formula  symmetry  theory  E_mix (ref. CdZnGe2As4 and CdZnPb2As4, both I-4) [meV atom⁻¹]
CdZnPbGeAs4  No. 82  r2SCAN  15.97